Computed values

[r2SCAN] K4Nb6O17 (tetrapotassium hexaniobate) (#33): cohesive energy = 6.15 eV/atom
[r2SCAN] In1 Pd2 Ti1 (#225): cohesive energy = 4.43 eV/atom
[RPA] calcite-type zinc carbonate, based on the r2SCAN crystal structure: cohesive energy = 4.73 eV/atom
[r2SCAN+rVV10] hcp Tc (P63/mmc): cohesive energy = 6.65 eV/atom; vs expt.: cohesive energy = 657 kJ/mol (enthalpy of atomisation at 298 K)
[r2SCAN] Pt2Si (I4/mmm): cohesive energy = 6.11 eV/atom
[r2SCAN+rVV10] Mo2N (dimolybdenum nitride) (#141): cohesive energy = 5.97 eV/atom
[r2SCAN] Hg3 K2 S8 Sn2 (#41): cohesive energy = 2.87 eV/atom
[r2SCAN] PbCl2-type ThS2 (Pnma): cohesive energy = 6.25 eV/atom; vs expt.: cohesive energy = 6.15 eV per atom (heats of formation)
[r2SCAN] CdSb-type zinc monoantimonide: cohesive energy = 2.07 eV/atom
[r2SCAN] La3 Ni1 (#62): cohesive energy = 4.28 eV/atom